Simulation summary

DFT-r2SCAN predicts that N-on-O substitutional defect near the amorphous SiO2/amorphous InGaZnO4 heterointerface (distance from interface 1 into the amorphous SiO2: 1.3 Å) (remark: one site in one model; shallow levels aren't counted) has a stable defect charge at EF − EV = 0, with EV that of a-InGaZnO4 of 0.00 e and a thermodynamically stable charge state for EF at the a-InGaZnO4 CBM of -1 e.